We ran r²SCAN on K2LiAl3F12 [R-3m] and found that its shear modulus μ is 24 GPa and its Young's modulus (Y) is 62 GPa.